| Formula | Space group | Functional | Result |
|---|---|---|---|
| TlLiRbSe2 | C2/m | r²SCAN+rVV10 | σ_abs/V for a small spherical nanoparticle in water at λ = 400–700 nm 9.5 μm²/μm³; σ_abs/V for a small spherical nanoparticle in water at λ = 700–1350 nm 13 μm²/μm³ |
| C14H14I2N2O2Pt | P2_1/c | r²SCAN+rVV10 | electron occupation of the 2p subshell per nitrogen atom 3.1; centroid of the occupied N 2p PDOS (E_VBM = 0) -5.99 eV; electron occupation of the 1s subshell per hydrogen atom 0.6; centroid of the occupied H 1s PDOS (E_VBM = 0) -6.23 eV; electron occupation of the 5d subshell per platinum atom 8.6; centroid of the occupied Pt 5d PDOS (E_VBM = 0) -1.97 eV |